{"formula": "non-crystalline InGaZnO₄ formed by cooling at 3 kelvin per picosecond", "case": "Ga atom (neighbours O at 1.82, 1.82, 1.84 and 1.87 Å; nearest metal Zn at 2.99 Å), defect-free quenched configuration #5", "xc": "r2SCAN ΔSCF", "remark": "not checked against measurements; a learned potential made the glass", "ΔBE(Ga 2p) relative to the Ga mean in the defect-free film [eV]": -0.54}